Relaxed structures from a DFT study of a Ga dangling bond (backed by three N) near the interface of SiO2 on the polar faces of Al0.25Ga0.75N

They can include metastable forms and reference structures, such as a clean host or a free molecule. Learned potentials proposed many of the starting structures, and made any amorphous part.

A reaction's end (Al20Ga59H6N75O73Si33), relaxed in HSE06:
266
Lattice="11.4786 0 0 -0.4415 11.4701 0 0.8757 -0.6175 24.9292" pbc="T T T"
N 8.496 7.176 0.495
N 2.303 8.835 0.457
N 4.626 11.06 0.6
N 9.405 4.155 0.695
N 3.297 5.713 0.73
N 0.164 6.442 0.718
N 5.424 7.93 0.699
N 6.241 4.89 0.754
N 1.885 0.411 0.879
N 10.373 1.132 0.941
N 7.226 1.902 0.88
N 1.036 3.39 0.862
N 10.759 9.562 0.855
N 7.786 10.319 0.858
N 4.135 2.691 0.963
Ga 10.296 7.71 1.24
Ga 4.096 9.297 1.225
Ga 3.748 0.844 1.323
Ga 11.156 4.696 1.348
Ga 8.03 5.406 1.256
Ga 1.924 7.031 1.276
Ga 7.222 8.509 1.314
Al 1.056 10.062 1.289
Ga 6.795 0.082 1.36
Ga 9.014 2.391 1.416
Ga 2.79 3.97 1.435
Al 5.021 6.17 1.384
Al 9.49 10.853 1.445
Al 0.595 1.652 1.467
Ga 5.91 3.168 1.509
N 8.037 5.45 3.245
N 10.276 7.72 3.218
N 4.109 9.227 3.226
N 1.105 9.982 3.207
N 6.776 0.088 3.309
N 3.73 0.854 3.294
N 0.629 1.644 3.329
N 11.171 4.691 3.292
N 5.008 6.218 3.283
N 1.975 7.013 3.261
N 7.162 8.483 3.262
N 9.447 10.794 3.316
N 8.976 2.406 3.357
N 5.912 3.206 3.42
N 2.81 3.998 3.367
Ga 1.953 0.327 3.879
Ga 10.327 1.123 3.931
Ga 1.032 3.437 3.949
Ga 9.393 4.211 3.928
Al 6.322 4.976 3.924
Al 3.264 5.75 3.913
Ga 0.167 6.482 3.878
Ga 8.515 7.221 3.897
Al 5.425 7.988 3.868
Al 2.387 8.758 3.886
Ga 10.785 9.5 3.864
Ga 7.662 10.273 3.918
Ga 4.576 11.02 3.922
Ga 7.212 1.873 3.972
Ga 4.124 2.655 3.951
N 1.941 0.34 5.824
N 6.328 4.974 5.818
N 3.235 5.757 5.814
N 8.525 7.247 5.848
N 5.418 8.027 5.779
N 2.406 8.739 5.813
N 10.777 9.512 5.811
N 10.321 1.112 5.865
N 7.193 1.839 5.906
N 4.116 2.65 5.889
N 0.997 3.444 5.879
N 9.443 4.215 5.874
N 0.188 6.452 5.851
N 7.625 10.309 5.874
N 4.6 11.008 5.886
Al 1.93 6.983 6.421
Al 4.145 9.254 6.448
Ga 9.433 10.781 6.446
Al 6.768 0.087 6.482
Ga 3.701 0.841 6.478
Ga 0.619 1.622 6.469
Ga 8.984 2.398 6.455
Ga 5.899 3.188 6.487
Ga 2.782 3.959 6.454
Al 11.185 4.697 6.452
Ga 8.081 5.465 6.516
Ga 5.014 6.248 6.5
Ga 10.305 7.744 6.457
Ga 7.177 8.507 6.495
Ga 1.058 10.032 6.452
N 11.185 4.667 8.335
N 1.932 6.961 8.325
N 6.762 0.107 8.378
N 3.674 0.884 8.432
N 0.651 1.577 8.412
N 8.979 2.384 8.373
N 5.867 3.228 8.441
N 2.812 3.919 8.389
N 10.278 7.77 8.403
N 4.181 9.231 8.362
N 1.068 10.093 8.417
N 9.441 10.766 8.381
N 8.037 5.443 8.467
N 5.063 6.246 8.493
N 7.136 8.481 8.459
Al 4.119 2.676 8.936
Ga 0.119 6.462 8.933
Ga 2.385 8.761 8.909
Al 1.957 0.368 9.039
Ga 10.311 1.101 8.966
Ga 7.21 1.909 9.017
Ga 1.034 3.39 9.031
Ga 9.417 4.165 9.013
Ga 3.28 5.683 9.026
Ga 7.66 10.282 8.996
Ga 4.564 11.04 9.019
Al 6.322 4.951 9.133
Ga 8.515 7.239 9.1
Al 5.425 8.007 9.147
Ga 10.779 9.537 9.069
N 4.088 2.724 10.773
N 2.361 8.688 10.845
N 10.3 1.115 10.868
N 9.434 4.104 10.923
N 0.157 6.487 10.856
N 7.696 10.291 10.913
N 1.99 0.385 10.99
N 7.256 1.913 10.966
N 0.992 3.308 10.975
N 3.205 5.722 11.009
N 8.536 7.242 11.04
N 4.532 11.021 11.008
N 6.315 4.931 11.095
N 5.345 8.078 11.138
N 10.828 9.578 11.069
Al 1.877 6.952 11.161
Ga 6.795 0.112 11.512
Ga 3.799 0.995 11.477
Al 0.548 1.538 11.546
Al 9.024 2.368 11.542
Ga 11.198 4.672 11.515
Ga 9.434 10.831 11.532
Ga 5.822 3.08 11.573
Ga 2.748 3.89 11.642
Ga 1.176 10.047 11.555
Ga 8.162 5.406 11.658
Ga 10.333 7.737 11.73
Ga 7.22 8.542 11.677
Al 3.943 9.332 11.651
Ga 4.974 6.216 11.794
O 5.082 2.001 13.031
O 2.694 9.718 13.106
O 11.713 0.944 13.16
O 9.317 2.134 13.232
H 2.801 3.781 13.166
H 10.542 7.849 13.249
O 6.935 -0.072 13.28
O 11.381 5.145 13.251
O 8.696 5.254 13.373
O 7.528 8.92 13.443
O 4.975 6.059 13.622
O 9.081 11.043 13.716
Si 10.299 1.082 13.939
Si 7.499 10.412 14.027
Si 10.083 5.236 14.184
Si 5.208 2.276 14.642
O 3.273 7.694 14.664
Si 3.007 9.274 14.688
O 6.379 3.418 14.785
O 4.387 10.049 14.93
Si 4.141 6.353 14.967
O 3.734 2.707 15.149
O 10.168 4 15.216
O 3.004 5.218 15.232
O 10.09 6.546 15.172
O 10.634 1.457 15.472
O 6.925 10.478 15.55
O 5.617 1.017 15.553
O 1.16 3.228 15.681
Si 2.692 3.742 15.819
O 1.876 9.549 15.813
O 7.753 5.58 15.899
Si 5.382 10.921 15.855
Si 11.074 2.946 16
Si 7.125 4.068 16.076
O 5.05 6.559 16.335
Si 8.947 6.658 16.29
O 8.639 8.253 16.529
O 8.144 3.005 16.738
O 10.918 9.646 16.654
O 5.937 4.258 17.164
Si 0.967 9.389 17.162
O 2.973 3.791 17.387
Si 9.471 9.381 17.357
O 4.913 10.579 17.355
O 10.629 3.044 17.566
O 8.607 10.729 17.637
Si 5.592 5.754 17.67
O 9.466 6.167 17.743
O 1.081 7.935 17.916
Si 9.077 2.957 18.072
O 1.434 10.534 18.231
O 6.921 6.269 18.497
Si 3.13 4.606 18.748
O 4.388 5.63 18.729
Si 5.384 -0.459 18.91
O 8.885 1.58 18.869
Si 8.432 5.767 18.923
O 9.877 8.905 18.854
Si 8.478 0.032 18.965
O 1.828 5.538 18.977
O 4.497 0.887 19.116
O 8.59 4.155 19.064
O 6.908 -0.075 19.189
Si 1.385 7.063 19.276
Si 1.691 -0.38 19.756
O 3.392 3.424 19.804
O 4.454 9.727 19.791
O 2.11 1.166 19.964
O 2.612 7.804 20.015
Si 3.59 1.847 20.075
Si 9.96 9.836 20.186
O 11.198 10.86 20.18
O 8.911 6.485 20.283
O 11.579 6.89 20.272
O 8.671 10.784 20.272
Si 3.274 9.099 20.716
O 2.148 10.254 20.802
Si 10.187 7.121 21.054
O 10.044 8.713 21.323
O 4.344 1.887 21.499
O 5.797 -0.25 22.105
O 3.642 8.657 22.241
Si 5.247 1.163 22.6
O 10.095 6.462 22.563
O 5.363 4.207 23.235
O 6.149 8.638 23.18
O 11.48 4.289 23.299
O 1.568 7.311 23.261
O 6.435 1.948 23.379
O 10.217 1.922 23.391
O 8.785 4.101 23.398
O 2.766 4.704 23.356
O 7.403 6.259 23.409
O 1.555 0.872 23.523
Ga 6.027 10.376 23.539
O 8.212 -0.564 23.592
O 4.681 6.617 23.559
O 8.736 8.331 23.581
Si 2.712 8.378 23.56
O 10.342 10.347 23.645
O 4.132 0.657 23.742
Ga 7.023 3.72 23.733
Ga 1.204 5.571 23.693
Si 8.959 6.747 23.684
O 2.024 9.862 23.687
Si 10.215 3.464 23.808
Ga 11.287 0.591 23.89
Si 4.214 5.081 23.859
Si 6.155 7.237 23.853
Si 8.871 9.854 24.02
Si 2.727 -0.057 24.051
H 8.065 1.254 24.786
H 1.94 2.753 24.768
H 11.579 9.044 24.765
H 5.106 2.109 24.88

A reaction's end (Al20Ga59H6N75O73Si33), relaxed in HSE06:
266
Lattice="11.4786 0 0 -0.4415 11.4701 0 0.8757 -0.6175 24.9292" pbc="T T T"
N 2.274 8.828 0.443
N 8.465 7.17 0.496
N 4.591 11.046 0.582
N 9.372 4.147 0.671
N 6.213 4.88 0.735
N 3.269 5.704 0.702
N 0.133 6.434 0.688
N 5.396 7.919 0.677
N 1.004 3.381 0.838
N 10.724 9.548 0.836
N 7.748 10.308 0.843
N 1.847 0.401 0.865
N 10.341 1.128 0.926
N 7.191 1.892 0.862
N 4.101 2.681 0.949
Ga 7.999 5.395 1.242
Ga 1.893 7.017 1.25
Ga 10.266 7.698 1.223
Ga 4.065 9.283 1.206
Ga 6.76 0.073 1.34
Ga 3.712 0.834 1.303
Ga 11.124 4.687 1.321
Ga 7.187 8.5 1.301
Al 1.02 10.051 1.27
Ga 8.977 2.385 1.393
Ga 2.757 3.962 1.41
Al 4.99 6.159 1.361
Al 9.455 10.844 1.417
Al 0.561 1.645 1.45
Ga 5.876 3.158 1.49
N 7.998 5.432 3.226
N 1.937 6.993 3.234
N 10.239 7.701 3.196
N 7.121 8.467 3.242
N 4.07 9.208 3.204
N 1.065 9.965 3.186
N 6.734 0.074 3.287
N 3.69 0.838 3.275
N 0.591 1.632 3.311
N 8.934 2.394 3.332
N 2.773 3.983 3.342
N 11.133 4.676 3.264
N 4.97 6.201 3.26
N 9.406 10.78 3.289
N 5.871 3.191 3.4
Al 5.385 7.968 3.847
Ga 10.741 9.483 3.835
Ga 1.912 0.311 3.856
Ga 10.283 1.111 3.899
Ga 7.172 1.859 3.948
Ga 4.083 2.641 3.93
Ga 0.996 3.428 3.926
Ga 9.357 4.196 3.906
Al 6.282 4.961 3.904
Al 3.226 5.731 3.892
Ga 0.13 6.463 3.855
Ga 8.475 7.204 3.871
Al 2.346 8.737 3.859
Ga 7.62 10.258 3.889
Ga 4.535 11.001 3.897
N 1.89 0.317 5.804
N 10.269 1.098 5.831
N 6.283 4.955 5.796
N 3.192 5.731 5.792
N 0.146 6.429 5.826
N 8.476 7.224 5.818
N 5.371 7.999 5.755
N 2.359 8.709 5.782
N 10.722 9.488 5.78
N 7.574 10.287 5.842
N 7.148 1.82 5.881
N 4.072 2.628 5.87
N 0.958 3.432 5.853
N 9.403 4.197 5.85
N 4.552 10.982 5.862
Al 6.721 0.067 6.449
Ga 3.656 0.818 6.444
Ga 0.563 1.615 6.427
Ga 8.937 2.383 6.431
Al 11.144 4.676 6.437
Al 1.887 6.951 6.404
Ga 10.255 7.712 6.419
Al 4.096 9.223 6.416
Ga 1.007 9.996 6.406
Ga 9.379 10.766 6.401
Ga 5.857 3.17 6.464
Ga 2.741 3.94 6.45
Ga 8.038 5.443 6.491
Ga 4.963 6.222 6.487
Ga 7.129 8.483 6.466
N 6.708 0.086 8.344
N 11.143 4.642 8.319
N 1.887 6.922 8.305
N 4.125 9.186 8.326
N 9.37 10.755 8.334
N 3.615 0.842 8.407
N 0.583 1.572 8.361
N 8.927 2.371 8.351
N 5.833 3.211 8.416
N 2.778 3.886 8.385
N 7.995 5.42 8.439
N 10.216 7.728 8.36
N 7.082 8.455 8.429
N 0.997 10.04 8.372
N 5.009 6.212 8.476
Al 1.861 0.334 8.914
Ga 10.254 1.086 8.931
Al 4.089 2.646 8.918
Ga 0.073 6.438 8.912
Ga 2.333 8.716 8.88
Ga 7.164 1.884 8.993
Ga 1.003 3.373 9.043
Ga 9.376 4.148 9.003
Ga 10.678 9.497 8.983
Ga 7.599 10.257 8.961
Ga 4.523 10.981 8.965
Al 6.284 4.94 9.105
Ga 3.231 5.642 9.07
Ga 8.458 7.21 9.076
Al 5.373 7.969 9.126
N 4.133 2.591 10.749
N 10.239 1.092 10.833
N 11.578 6.474 10.831
N 2.282 8.678 10.834
N 1.853 0.329 10.851
N 9.385 4.094 10.918
N 7.619 10.271 10.877
N 7.229 1.876 10.954
N 0.939 3.282 10.973
N 3.155 5.708 11.043
N 8.474 7.217 11.017
N 10.688 9.535 10.973
N 4.474 10.941 10.966
N 6.286 4.923 11.069
N 5.302 8.037 11.095
Ga 3.649 0.862 11.167
Al 1.821 6.923 11.178
Ga 1.007 10.003 11.297
Ga 6.721 0.077 11.477
Al 0.487 1.528 11.497
Al 8.992 2.351 11.525
Ga 5.823 3.081 11.466
Ga 11.165 4.651 11.499
Ga 9.35 10.82 11.49
Ga 7.154 8.516 11.643
Ga 8.129 5.394 11.673
Ga 10.263 7.705 11.696
Al 3.903 9.253 11.674
Ga 4.915 6.187 11.789
Ga 2.682 3.794 11.989
O 11.698 0.903 13.103
H 4.166 2.754 13.133
O 9.327 2.153 13.215
O 5.103 2.35 13.23
O 11.39 5.17 13.224
H 10.486 7.871 13.208
O 2.943 9.453 13.19
O 6.885 -0.029 13.262
O 8.717 5.305 13.389
O 7.469 8.95 13.396
O 5.035 6.179 13.627
O 9.05 11.059 13.656
Si 10.306 1.083 13.903
Si 7.469 10.439 13.98
Si 10.113 5.266 14.188
Si 3.144 9.268 14.805
Si 5.365 2.41 14.895
O 6.518 3.537 14.964
Si 4.299 6.348 15.047
O 3.512 7.746 15.091
O 4.369 10.264 15.08
O 10.238 4.022 15.216
O 3.126 5.216 15.186
O 10.169 6.569 15.193
O 10.688 1.473 15.425
O 3.865 2.721 15.369
O 6.991 10.49 15.53
O 1.249 3.235 15.636
O 5.854 1.112 15.665
O 1.892 9.568 15.809
Si 2.751 3.796 15.853
Si 5.497 10.992 15.946
Si 11.159 2.951 15.964
O 7.917 5.579 16.048
Si 7.309 4.08 16.266
O 5.267 6.384 16.381
Si 9.087 6.697 16.368
O 8.723 8.28 16.584
O 10.957 9.72 16.718
O 8.324 2.966 16.827
Si 1.02 9.434 17.177
O 2.96 3.938 17.422
O 6.157 4.189 17.407
Si 9.519 9.427 17.425
O 5.135 10.644 17.465
O 10.804 3.034 17.556
O 8.616 10.749 17.724
Si 5.751 5.709 17.793
O 9.635 6.244 17.824
O 1.117 7.985 17.952
Si 9.283 2.956 18.142
O 1.515 10.574 18.241
O 7.07 6.273 18.601
Si 3.204 4.687 18.803
O 4.5 5.665 18.801
O 9.931 8.937 18.916
Si 5.512 -0.375 19.01
O 9.107 1.598 18.974
Si 8.599 5.794 18.989
Si 8.576 0.085 19.072
O 8.812 4.185 19.103
O 1.926 5.627 19.07
O 4.561 0.935 19.153
O 7.006 0.097 19.341
Si 1.46 7.148 19.323
Si 1.765 -0.322 19.755
O 3.469 3.473 19.816
O 2.143 1.239 19.925
O 4.578 9.789 19.856
O 2.689 7.923 20.019
Si 3.628 1.896 20.086
Si 10.047 9.86 20.247
O 11.286 10.881 20.205
O 11.682 6.949 20.347
O 9.031 6.506 20.361
O 8.755 10.802 20.364
Si 3.361 9.191 20.75
O 2.262 10.373 20.817
Si 10.292 7.159 21.131
O 10.15 8.748 21.392
O 4.329 1.915 21.535
O 5.779 -0.24 22.106
O 3.665 8.714 22.28
Si 5.227 1.164 22.618
O 10.165 6.487 22.635
O 5.352 4.209 23.207
O 1.581 7.296 23.223
O 6.157 8.627 23.155
O 11.476 4.255 23.28
O 2.749 4.697 23.326
O 6.412 1.944 23.402
O 10.178 1.912 23.371
O 8.769 4.105 23.369
O 7.402 6.253 23.392
O 1.525 0.868 23.503
O 4.67 6.612 23.533
Ga 5.998 10.36 23.529
O 8.181 -0.569 23.58
O 8.721 8.327 23.562
Si 2.694 8.381 23.555
O 4.103 0.636 23.741
Ga 7.007 3.723 23.719
Ga 1.182 5.561 23.663
Si 8.955 6.746 23.688
O 1.968 9.849 23.681
O 10.312 10.347 23.651
Si 10.193 3.455 23.785
Si 4.196 5.076 23.829
Si 6.145 7.226 23.829
Ga 11.258 0.592 23.877
Si 2.689 -0.069 24.037
Si 8.839 9.849 24.007
H 1.907 2.74 24.744
H 11.547 9.031 24.747
H 8.025 1.245 24.768
H 5.08 2.103 24.867

A reaction's end (Al20Ga59H6N75O73Si33), relaxed in r2SCAN:
266
Lattice="11.4786 0 0 -0.4415 11.4701 0 0.8757 -0.6175 24.9292" pbc="T T T"
N 2.284 8.831 0.441
N 8.48 7.17 0.489
N 4.608 11.052 0.58
N 9.387 4.149 0.678
N 6.227 4.886 0.741
N 3.28 5.709 0.714
N 0.145 6.438 0.696
N 5.408 7.922 0.68
N 1.018 3.386 0.843
N 10.739 9.555 0.837
N 7.768 10.315 0.834
N 1.862 0.407 0.861
N 10.359 1.126 0.924
N 7.207 1.895 0.861
N 4.117 2.69 0.948
Ga 10.278 7.704 1.228
Ga 4.079 9.29 1.212
Ga 6.777 0.075 1.344
Ga 3.729 0.84 1.301
Ga 11.139 4.692 1.333
Ga 8.015 5.399 1.25
Ga 1.905 7.023 1.261
Ga 7.203 8.506 1.304
Al 1.036 10.057 1.276
Ga 8.995 2.384 1.397
Ga 2.77 3.967 1.423
Al 5.004 6.165 1.372
Al 9.469 10.846 1.427
Al 0.578 1.649 1.454
Ga 5.894 3.162 1.496
N 8.017 5.443 3.237
N 1.958 7.005 3.248
N 10.259 7.714 3.205
N 4.091 9.219 3.216
N 1.086 9.975 3.192
N 6.757 0.082 3.294
N 3.711 0.849 3.276
N 0.61 1.639 3.317
N 8.955 2.399 3.34
N 11.154 4.684 3.279
N 4.99 6.212 3.273
N 7.142 8.477 3.252
N 9.427 10.787 3.299
N 5.892 3.201 3.408
N 2.791 3.992 3.355
Ga 1.936 0.32 3.866
Ga 10.303 1.117 3.916
Ga 4.104 2.648 3.942
Ga 1.016 3.431 3.943
Ga 9.373 4.204 3.915
Al 6.301 4.971 3.919
Al 3.247 5.741 3.906
Ga 0.15 6.477 3.867
Ga 8.499 7.216 3.887
Al 5.407 7.98 3.863
Al 2.367 8.752 3.876
Ga 10.765 9.495 3.853
Ga 7.643 10.267 3.908
Ga 4.556 11.015 3.912
Ga 7.191 1.868 3.962
N 1.924 0.33 5.811
N 10.292 1.104 5.849
N 6.306 4.969 5.815
N 3.217 5.748 5.809
N 0.172 6.447 5.842
N 8.507 7.24 5.84
N 5.396 8.018 5.776
N 2.389 8.727 5.804
N 10.756 9.505 5.8
N 7.17 1.834 5.898
N 4.095 2.646 5.882
N 0.978 3.439 5.877
N 9.421 4.209 5.861
N 7.601 10.302 5.865
N 4.579 11.003 5.879
Ga 0.592 1.607 6.44
Ga 8.96 2.393 6.446
Al 11.16 4.696 6.435
Al 1.915 6.971 6.425
Ga 10.287 7.735 6.449
Al 4.124 9.249 6.446
Ga 1.039 10.019 6.439
Ga 9.409 10.771 6.434
Al 6.745 0.082 6.477
Ga 3.683 0.84 6.478
Ga 5.877 3.183 6.492
Ga 2.768 3.956 6.464
Ga 8.061 5.458 6.511
Ga 4.99 6.239 6.512
Ga 7.158 8.498 6.49
N 11.153 4.669 8.319
N 1.921 6.944 8.328
N 6.741 0.102 8.373
N 3.649 0.885 8.435
N 0.616 1.554 8.38
N 8.958 2.38 8.367
N 5.847 3.227 8.445
N 2.783 3.91 8.407
N 10.263 7.759 8.398
N 4.162 9.225 8.36
N 1.045 10.078 8.402
N 9.414 10.753 8.37
N 8.022 5.439 8.464
N 5.042 6.235 8.508
N 7.118 8.472 8.456
Ga 0.987 3.373 8.948
Ga 0.111 6.458 8.934
Ga 2.365 8.748 8.908
Al 1.927 0.354 9.009
Ga 10.278 1.086 8.954
Ga 7.187 1.903 9.022
Al 4.099 2.681 8.987
Ga 9.394 4.16 9.015
Ga 7.634 10.274 8.995
Ga 4.543 11.037 9.021
Al 6.31 4.947 9.138
Ga 3.264 5.661 9.1
Ga 8.501 7.233 9.099
Al 5.406 8.003 9.147
Ga 10.755 9.526 9.055
N 4.104 2.719 10.815
N 2.341 8.702 10.844
N 10.26 1.085 10.861
N 0.823 3.221 10.903
N 9.427 4.095 10.931
N 0.157 6.481 10.86
N 7.665 10.286 10.913
N 1.949 0.369 10.956
N 7.264 1.901 10.968
N 8.532 7.239 11.042
N 4.51 11.017 11.014
H 1.804 3.39 11.126
N 6.33 4.936 11.1
N 3.241 5.785 11.074
N 5.352 8.105 11.142
N 10.8 9.566 11.059
Al 1.881 6.961 11.192
Ga 3.756 0.998 11.409
Ga 6.767 0.115 11.527
Al 0.491 1.45 11.539
Ga 11.174 4.691 11.518
Ga 1.147 10.038 11.534
Ga 9.398 10.807 11.526
Al 9.013 2.355 11.556
Ga 5.832 3.067 11.577
Ga 8.164 5.404 11.672
Ga 10.322 7.733 11.734
Ga 7.218 8.543 11.682
Al 3.926 9.336 11.665
Ga 5.015 6.261 11.779
Ga 3.109 4.129 12.478
O 5.19 2.05 13.085
O 2.709 9.703 13.118
O 11.709 0.895 13.167
O 9.334 2.126 13.248
H 10.549 7.842 13.246
O 6.935 -0.093 13.294
O 11.438 5.119 13.257
O 8.751 5.284 13.381
O 7.535 8.896 13.456
O 4.977 6.006 13.623
O 9.08 11.026 13.748
Si 10.302 1.061 13.963
Si 7.501 10.39 14.045
Si 10.136 5.239 14.197
Si 5.304 2.321 14.682
O 3.383 7.736 14.701
Si 3.043 9.306 14.704
O 6.464 3.472 14.822
O 4.381 10.154 14.94
Si 4.201 6.367 14.999
O 3.813 2.755 15.171
O 10.21 3.998 15.227
O 10.17 6.548 15.192
O 3.033 5.257 15.285
O 10.67 1.455 15.487
O 5.716 1.074 15.617
O 6.939 10.46 15.571
O 1.216 3.228 15.683
Si 2.743 3.758 15.848
O 1.898 9.552 15.822
O 7.836 5.592 15.936
Si 5.413 10.961 15.884
Si 11.124 2.945 16.009
Si 7.206 4.083 16.125
O 5.135 6.557 16.347
Si 9.027 6.677 16.313
O 8.69 8.271 16.529
O 10.944 9.692 16.671
O 8.216 2.999 16.773
O 6.015 4.263 17.218
Si 0.993 9.414 17.175
O 3.021 3.79 17.417
Si 9.499 9.408 17.373
O 4.943 10.597 17.379
O 10.703 3.051 17.583
Si 5.658 5.765 17.701
O 8.621 10.748 17.657
O 9.545 6.204 17.775
O 1.089 7.954 17.924
Si 9.153 2.965 18.106
O 1.477 10.554 18.245
O 6.985 6.293 18.523
O 4.436 5.657 18.743
Si 3.173 4.634 18.766
Si 5.41 -0.42 18.93
O 8.968 1.592 18.916
Si 8.5 5.792 18.947
O 9.904 8.916 18.869
Si 8.509 0.053 18.996
O 1.87 5.569 18.971
O 4.508 0.921 19.122
O 8.667 4.178 19.083
O 6.932 -0.006 19.208
Si 1.415 7.089 19.284
Si 1.714 -0.347 19.765
O 3.422 3.465 19.84
O 4.488 9.759 19.808
O 2.115 1.208 19.959
O 2.638 7.848 20.014
Si 3.6 1.88 20.086
Si 9.99 9.846 20.205
O 11.217 10.887 20.181
O 8.953 6.508 20.316
O 11.622 6.891 20.293
O 8.683 10.775 20.299
Si 3.3 9.139 20.729
O 2.179 10.304 20.822
Si 10.237 7.133 21.084
O 10.107 8.727 21.346
O 4.342 1.899 21.516
O 5.787 -0.26 22.081
O 3.654 8.678 22.253
Si 5.247 1.152 22.6
O 10.135 6.462 22.59
O 6.155 8.626 23.149
O 5.342 4.172 23.23
O 1.56 7.304 23.224
O 11.481 4.258 23.278
O 2.746 4.697 23.333
O 6.446 1.927 23.378
O 10.187 1.906 23.375
O 8.775 4.099 23.37
O 7.402 6.247 23.391
O 1.542 0.875 23.487
O 4.679 6.598 23.528
Si 2.694 8.378 23.547
Ga 6.011 10.362 23.521
O 8.196 -0.568 23.559
O 8.734 8.324 23.555
O 10.331 10.346 23.615
O 4.125 0.637 23.734
Ga 7.014 3.712 23.724
Ga 1.181 5.566 23.67
Si 8.958 6.739 23.678
O 1.985 9.856 23.668
Si 10.201 3.452 23.789
Si 4.196 5.066 23.84
Si 6.148 7.226 23.83
Ga 11.275 0.588 23.874
Si 2.706 -0.063 24.029
Si 8.857 9.851 23.991
H 1.923 2.758 24.746
H 11.561 9.03 24.745
H 8.041 1.25 24.765
H 5.088 2.119 24.864
